DFT-r2SCAN predicts that NiGa2 in Pmm2, #25 has a magnetic moment of 0.0 μB/atom.
DFT-PBEsol predicts that Sc3Ti3N5 in C2/m, #12 has a magnetic moment of 0.0 μB/atom.
DFT-r2SCAN predicts that Fe2GaB2 in Pmmn, #59 has a K_0 of 185 GPa.
DFT-r2SCAN gives LuAsO3 in Pnma a calculated minimum vertical gap between the valence and conduction bands of 3.60 eV.